Calculated properties

When Li2Ni3Zn4 (P-3m1) is calculated with DFT (r2SCAN), the formation energy is -0.19 eV per atom.
We ran r2SCAN+rVV10 on NaPrF₄ (P1) and found that its G-modulus is 39 GPa and its Young modulus is 99 GPa.
We ran r2SCAN+rVV10 on ReSb₇Te₁₆F₄₈ (P1) and found that its G-modulus is 6 GPa and its Young modulus is 18 GPa.
We ran DFT (r2SCAN) on Ba₄CeTiO₈ (Cmmm) and found that its G-modulus is 49 GPa and its Young modulus is 128 GPa.